r2SCAN+rVV10 run on Ag2CuTaTe4 (P-42m), (001) surface, ending in half a plane of Cu over 2 Te finished: empty surface state depth below E_C = 0.12 eV, direction-averaged surface stress (tensile positive) = 0.1 N/m
PBE0 run on monoclinic HfO2 (P21/c), Sr on Hf's site next to Ta on Hf's site (remark: the host may rearrange around Sr_Hf–Ta_Hf(+1)) finished: charge-state transition level (+/0) referenced to the VBM = 1.00 eV
r2SCAN with HSE06 band edges run on P2O5 (phosphorus pentoxide) (Fdd2, No. 43), Li_i center, in the growth that favours it most (remark: further charges may be stable) finished: defect formation energy ΔH_D,q (q = +1, E_F = E_V) = -3.06 eV
r2SCAN with HSE06 band edges run on GeTa2O6 (Cc, No. 9), As_Ge center finished: free-to-bound emission linewidth at room temperature (hole capture in charge state 0) = 0.52 eV
r2SCAN+rVV10 run on LaAsTe (Pnma), neutral As vacancy, As-rich finished: E_form = 1.6 eV
HSE06 run on Ga0.033B0.967P (P63mc, No. 186), configurationally random alloy finished: calculated E_g (with SOC) = 1.71 eV, lowest direct bandgap E_g^dir at the computed k-points = 4.19 eV, calculated band-gap bowing = 0.90 eV
r2SCAN run on SrNiGe3 (I4mm, No. 107), dilute B_Ge center finished: enthalpy of solution at saturation = 2.07 eV, relaxation volume ΔV_rel = -13.1 Å³ per solute atom
r2SCAN on a learned potential's paths run on MgNb2O6 (magnesium niobate) (Pbcn, No. 60), magnesium vacancy (Va_Mg) diffusion, ion charge: 2, path: the easiest finished: migration energy ΔE_m = 1.71 eV